First-principles data

## PbSi3C3Sn (space group P3m1, #156)
r²SCAN+rVV10 results
mean density of states in a window of roughly ±0.2 eV centred on E_F: 0.214 states/eV per atom

## PdPt3GeSi3 (space group Pm), on the lattice of PdNi3GeSi3
DFT (PBE) results
mean density of states in a window of roughly ±0.2 eV centred on E_F: 0.219 states/eV per atom

## hexagonal Ni2In (space group P63/mmc), at 10 GPa
revPBE results
remark: doubtful: the average over energy may be far from the value at the Fermi level itself, and can even change the other way
mean density of states in a window of roughly ±0.2 eV centred on E_F: 0.663 states/eV per atom

## WMo3N4 (space group P2/m), -1% uniaxial strain along [010]
DFT (PBEsol) results
mean density of states in a window of roughly ±0.2 eV centred on E_F: 0.448 states/eV per atom
strain-induced change in total energy: 1.647 meV atom⁻¹
stress along the uniaxial loading direction (positive for tension): -5.021 GPa

## L12 Fe3Pd
DFT (PBEsol) results
mean density of states in a window of roughly ±0.2 eV centred on E_F: 1.073 states/eV per atom
Fermi velocity averaged over the Fermi surface: 3.234 10⁵ m/s
spin polarization near E_F: -69.70 %
largest on-site spin moment: 2.732 μB

## Ir2GeSi2 (space group I4/mmm), +0.75% biaxial strain in the (001) plane
DFT (PBEsol) results
mean density of states in a window of roughly ±0.2 eV centred on E_F: 0.393 states/eV per atom
strain-induced change in total energy: 1.711 meV atom⁻¹
average in-plane normal stress (+ tensile, − compressive): 2.352 GPa

## YRu2P2 (space group I4/mmm, #139)
r²SCAN+SOC results
mean density of states in a window of roughly ±0.2 eV centred on E_F: 0.344 states/eV per atom

## Ca2LaCP (space group P4mm, #99), biaxially strained by +1.5% in the (001) plane
DFT (PBEsol) results
mean density of states in a window of roughly ±0.2 eV centred on E_F: 0.155 states/eV per atom
strain-induced change in total energy: 2.419 meV atom⁻¹
average in-plane normal stress (+ tensile, − compressive): 0.998 GPa

## ScB2 (space group P6/mmm), on the lattice of YB2
r2SCAN meta-GGA results
mean density of states in a window of roughly ±0.2 eV centred on E_F: 0.341 states/eV per atom
Fermi velocity averaged over the Fermi surface: 5.767 10⁵ m/s

## VWO5 (space group I4mm, #107)
DFT (PBE) results
mean density of states in a window of roughly ±0.2 eV centred on E_F: 0.319 states/eV per atom

## NbSe2, atomically thin sheet, both in-plane lattice constants changed by +2%
DFT-LDA results
mean density of states in a window of roughly ±0.2 eV centred on E_F: 0.892 states/eV per atom
strain-induced change in total energy: 9.757 meV atom⁻¹
mean normal membrane stress (tension positive): 2.447 N/m

## CdSiSb2 (space group P4/mmm, #123), lattice parameters set to CuSiSb2 values
rSCAN results
mean density of states in a window of roughly ±0.2 eV centred on E_F: 0.440 states/eV per atom

## TaNbS4 (space group P-6m2), +0.8% biaxial strain in the (0001) plane
rVV10 results
mean density of states in a window of roughly ±0.2 eV centred on E_F: 0.883 states/eV per atom
strain-induced change in total energy: 1.893 meV atom⁻¹
average in-plane normal stress (+ tensile, − compressive): 1.780 GPa

## Cu6SnSb (space group Pmm2, #25), +1.5% strain applied along the [001] axis
PBE+D3 results
mean density of states in a window of roughly ±0.2 eV centred on E_F: 0.211 states/eV per atom
stress along the uniaxial loading direction (positive for tension): 1.281 GPa

## HfRuN2 (space group P4/mmm, #123)
DFT (PBEsol) results
mean density of states in a window of roughly ±0.2 eV centred on E_F: 0.708 states/eV per atom
Fermi velocity averaged over the Fermi surface: 3.275 10⁵ m/s
spin polarization near E_F: -26.01 %
G_H: 86.64 GPa
isotropic Young's modulus in the Voigt–Reuss–Hill (VRH) scheme: 237.5 GPa
elastic modulus C11: 438.9 GPa

## HfZrNbN3 (space group Imm2)
LAK results
mean density of states in a window of roughly ±0.2 eV centred on E_F: 0.303 states/eV per atom